{"formula": "non-crystalline In-Zn oxide of metal composition In:Zn = 2:1", "case": "In atom (bonded to 6 O; 2.94 Å from the defect) at two interstitial H from a split H2 (charge 0; as one H on metal and a hydroxyl; the metals nearest to either H are Zn at 1.7 Å, In at 2.1 Å, In at 2.6 Å, In at 2.8 Å and In at 2.9 Å)", "xc": "r2SCAN", "remark": "such values missed their lab check, which had only other elements; a learned potential made the glass", "indium-115 quadrupolar coupling C_Q [MHz]": -316, "electric-field-gradient (EFG) asymmetry η": 0.56}
{"formula": "amorphous indium gallium zinc oxide with an atomic ratio of In:Ga:Zn = 3:1:1", "case": "In atom (bonded to 5 O at 2.08 to 2.27 Å), defect-free, quenched sample 5", "xc": "r²SCAN with semicore states", "remark": "such values missed their lab check, which had only other elements; a learned potential made the glass", "indium-115 quadrupolar coupling C_Q [MHz]": -206}